DFT results

At the rev-vdW-DF2 level, N2H4 adsorbed on Ru(0001) precovered with 1.3 (Cp) per nm² (1.59 nm² cell) shows a shortest N-Ru distance (adsorbate N, surface Ru) of 2.19 Å, a nitrogen–hydrogen bond length in the adsorbate of 1.03 Å and a nitrogen–nitrogen bond length in the adsorbate of 1.48 Å.